DFT results

* Al1 Cu1 in P213: DFT (r2SCAN) imaginary part of the interband dielectric function at 0.5 eV 58, imaginary part of the interband dielectric function at 0.75 eV 39, imaginary part of the interband dielectric function at 1 eV 49, imaginary part of the interband dielectric function at 1.25 eV 82, imaginary part of the interband dielectric function at 1.5 eV 67, imaginary part of the interband dielectric function at 2 eV 49